First-principles data

r2SCAN run on Rb3KCd2H8 (P-3m1, No. 164) finished: me* in the ab plane = 0.54 mₑ, electron m* (∥ c) = 0.56 mₑ
r2SCAN run on AgS2 (Cc) finished: conduction-band effective mass at 10° from the a axis = 0.38 mₑ, effective mass of electrons along the crystallographic b axis = 0.48 mₑ, electron effective mass at 10° from the normal to the ab plane = 1.3 mₑ
r2SCAN run on La2O2(SeO4) (C2/c, No. 15) finished: effective electron mass at 6° to the c direction = 0.66 mₑ, effective mass of electrons along the crystallographic b axis = 0.76 mₑ, electron effective mass at 6° from the normal to the bc plane = 0.90 mₑ
r²SCAN+U+rVV10 run on Rb2NaTiCl6 (Immm) finished: electron effective mass along [100] = 2.1 mₑ, effective mass of electrons along the crystallographic b axis = 4.1 mₑ, electron m* (∥ c) = 23 mₑ
r2SCAN run on K2PbBe2F8 (R-3m) finished: me* in the ab plane = 1.2 mₑ, electron m* (∥ c) = 2.3 mₑ
r²SCAN+U run on CsFe(SeO3)(SeO4) (R32, No. 155) finished: me* in the ab plane = 7.6 mₑ
r²SCAN+rVV10 run on K2OsCOBr5 (Pnma, No. 62) finished: effective mass of electrons along the crystallographic b axis = 13 mₑ
r2SCAN run on Nb5O12F (Pmma) finished: effective mass of electrons along the crystallographic b axis = 0.29 mₑ, electron m* (∥ c) = 2.1 mₑ, electron effective mass along [100] = 2.8 mₑ
r²SCAN+U run on Sr3V(BO3)3 (R-3, No. 148) finished: electron m* (∥ c) = 3.7 mₑ
r²SCAN+rVV10 run on K3BAs2 (C2/c, No. 15) finished: electron effective mass along [10−1] = 0.38 mₑ, electron effective mass along [101] = 0.88 mₑ, effective mass of electrons along the crystallographic b axis = 2.0 mₑ
r²SCAN+U run on MnCrVO4 (Imma, No. 74) finished: effective mass of electrons along the crystallographic b axis = 5.7 mₑ, electron effective mass along [100] = 6.3 mₑ, electron m* (∥ c) = 6.7 mₑ
r2SCAN run on Cu2MgSiSe4 (I-42m) finished: me* in the ab plane = 0.18 mₑ, electron m* (∥ c) = 0.18 mₑ
r2SCAN run on LaGdCu2O2Se2 (P4mm, No. 99) finished: me* in the ab plane = 0.32 mₑ, electron m* (∥ c) = 0.54 mₑ
r²SCAN+rVV10 run on NpBrCl2 (Cc, No. 9) finished: electron effective mass at 8° from the normal to the ab plane = 8.9 mₑ, effective mass of electrons along the crystallographic b axis = 30 mₑ, conduction-band effective mass at 8° from the a axis = 31 mₑ
r²SCAN+rVV10 run on KNpI6 (C2/m, No. 12) finished: effective mass of electrons along the crystallographic b axis = 1.1 mₑ, effective mass mn* for electrons 3° away from [10−1] = 9.9 mₑ, effective mass mn* for electrons 4° away from [101] = 15 mₑ
r2SCAN run on KY2CuS4 (Cmcm) finished: electron effective mass along [100] = 0.33 mₑ, effective mass of electrons along the crystallographic b axis = 0.99 mₑ, electron m* (∥ c) = 2.8 mₑ